Computed values

[OFR2] Bi₃SbS₂Se₂Te₂ (Cm, No. 8) (remark: doubtful: it includes the strain energy of another functional's geometry): energy of mixing from Sb2SSeTe and Bi2SSeTe in the C2/m structure = -2.700 meV/atom
[MS1] Hg₄ZnSe₂Te₃(112̄0) surface (R3m, No. 160), 8.9 Å film: ionization energy = 5.16 eV
[HSE] intermetallic Ru₃Co₂Ni₂(010) surface (Cm, No. 8), 3.9 Å film (remark: doubtful: the run may have ended in a false, metastable or unconverged electronic or spin state): work function = 3.96 eV
[r2SCAN+SOC] intermetallic IrCu₃(112̄0) surface (R3̄m, No. 166), 3.9 Å film (remark: doubtful): density of states within about 0.2 eV of the Fermi level = 0.790 states/eV per atom
[v2-sregTM] intermetallic NbPtCu, thin film exposing the (112̄0) face, about 9 Å thick, with Ni for the outermost Cu: work function = 4.75 eV
[MACE-MPA-0 (machine-learned potential)] zirconium aluminum antimonide (Zr₅AlSb₃) (P6₃/mcm, No. 193), Si atom occupying an Al lattice site, 1 in 4: substitution energy = -0.97 eV
[r²SCAN] intermetallic Y₄Zn₄AlPb (P4/m, No. 83): formation energy = -0.50 eV per atom
[r2SCAN+rVV10] RuAsSe (P2₁, No. 4): formation energy = -0.53 eV per atom
[r2SCAN+D3(BJ)] ordered SnS₁.₅Se₀.₅ (P3m1, No. 156), neutral interstitial Kr, 24-atom cell: largest shift of a host atom = 0.519 Å
[rSCAN] yttrium palladium antimonide (YPd₆Sb) (P4/mmm, No. 123): density of states within about 0.4 eV of the Fermi level = 0.434 states/eV per atom
[r²SCAN] intermetallic LaRh₃Ga₂ (P6/mmm, No. 191), Hg atom occupying a Ga lattice site, 8.33% Hg: lattice constant a = 5.645 Å, lattice constant c = 3.849 Å, mean distance from the doped site to its 6 nearest neighbours = 2.650 Å, change in volume per atom = 1.283 %
[HSE] Mo₁₂S₁₅Br (R3, No. 146): calculated widest gap near the Fermi level = 0.735 eV, calculated gap between filled and empty levels = 0.000 eV
[GGA-PBEsol] francium sodium thallium fluoride (Fr₂NaTlF₆) (Fm3̄m, No. 225): shear modulus (Hill average) = 17.85 GPa, Young's modulus (Hill average) = 45.80 GPa, elastic constant C11 = 56.90 GPa, elastic constant C12 = 24.39 GPa
[HSE] Ru7SSi8 (P1), close pair (remark: doubtful: it includes the strain energy of another functional's geometry): interaction energy of the pair (negative for attraction) = -1.476 eV
[r²SCAN] Li₃VOF₅ (P1, No. 1), Cr atom occupying a vanadium lattice site, 1 in 4 (remark: doubtful): substitution energy = 2.09 eV
[r²SCAN] GeTe₂ (P3̄m1, No. 164): calculated band gap = 0.00 eV; vs measured: GeTe2 (amorphous): optical gap = 0.85 eV (film, as-deposited, 100 nm thick, Tauc plot)
[TASK] ZnN6 (C2), Au substituting for Zn, 25% Au: net spin moment of the cell = 1 μB, largest spin moment on one atom = 0.413 μB
[r2SCAN+SOC] strontium tin germanide (Sr₂SnGe₂) (P4/mbm, No. 127), neutral missing Sn atom, 30-atom cell: density of states within about 0.4 eV of the Fermi level = 0.475 states/eV per atom
[BEEF-vdW] intermetallic Hf₂V₃Fe(101̄0) surface (P6₃/mmc, No. 194), 13.3 Å film (remark: doubtful: it includes the strain energy of another functional's geometry): surface energy = 2.51 J/m²
[PET-MAD-S 1.6 (machine-learned potential)] Pb₄Sn₄S₂Te₅Se (P2/m, No. 10): volume = 31.1 Å³ per atom
[LDA] ordered ZnSe₀.₅Te₀.₅ (Cm, No. 8): hole mass (harmonic mean over directions) = 0.168 m_e
[GGA-PBEsol] intermetallic Fe₂Co₃Al (P2/m, No. 10): magnetic moment = 1.57 μB per atom
[SOGGA] Co₄P₄Te₃Se (Pc, No. 7): formation energy = -0.47 eV per atom
[LDA] V2Au (Fmmm): density of states within about 0.4 eV of the Fermi level = 0.903 states/eV per atom
[LDA] rhombohedral Bi (R-3m) (remark: doubtful): density of states within about 0.4 eV of the Fermi level = 0.191 states/eV per atom
[GGA-PBEsol] intermetallic FePt₄Ni₄ (I4/mmm, No. 139): volume = 12.7 Å³ per atom
[LDA] In₂Ga₂P₃As (Fmm2, No. 42), Sn atom occupying a Ga lattice site, 1 in 8 (remark: doubtful: it includes the strain energy of another functional's geometry): substitution energy = 1.33 eV
[LDA] strontium aluminum oxide (SrAl₄O₇) (C2/c, No. 15), Se atom occupying an Al lattice site (site 1 of 2), 1 in 8 (remark: doubtful: it includes the strain energy of another functional's geometry): substitution energy = 8.65 eV
[GGA-PBEsol] NbW2AlN4 (P3m1): lowest optical phonon at the zone centre (negative if imaginary) = 32.57 cm⁻¹
[r²SCAN] calcium nickel copper boride (CaNi₃CuB) (P6/mmm, No. 191), Co atom occupying a Cu lattice site, 1 in 6: density of states within about 0.4 eV of the Fermi level = 0.414 states/eV per atom, spin polarisation near the Fermi level = -13.66 %, net spin moment of the cell = 2.134 μB, largest spin moment on one atom = 1.960 μB
[r²SCAN] ZrSi₂O₆ (C2/c, No. 15), Ge atom occupying a Si lattice site, 1 in 8: lattice constant a = 9.934 Å, lattice constant b = 9.222 Å, lattice constant c = 5.409 Å, mean distance from the doped site to its 4 nearest neighbours = 1.737 Å, change in volume per atom = 1.213 %
[rev-vdW-DF2] magnesium mercury oxide (Mg₅HgO₆) (C2/m, No. 12): volume = 10.4 Å³ per atom